First-principles data

r2SCAN on r2SCAN+rVV10 geometries run on hydroxylated (001) surface of monoclinic HfO2 with 7.6 bridging OH groups per nm², surface O atom (bonded to 2 Hf, and to Hf of the adsorbate; 0.1 Å below the adsorbate-free surface's top heavy atom; one of 2 alike) beside the adsorbed product of the step O-H* + O-Hf(C5H5)(NMe2)2* → (O)2Hf(C5H5)(NMe2)* + HNMe2 (earlier: HfCp(NMe2)3 binds at O-H and loses NMe2 as HNMe2), adsorbate coverage of 0.95 per nm² (remark: the product may have lower forms) finished: ground-state QTAIM charge of O = -1.27 e, q_Bader(O) with the core hole (hole charge included) = -0.78 e, range of initial-state O 1s core-level shifts among like atoms (max − min) = 0.13 eV
r2SCAN run on hexagonal La2O3 (P-3m1), Al on La's site next to Ge on La's site, charge -3, atom: O with 1 Al at 1.80 Å and 3 La at 2.51 to 2.62 Å, 1.8 Å from the defect finished: O Bader charge q (ground state) = -1.54 e, O Bader charge variation ΔQ with respect to the perfect lattice = -0.17 e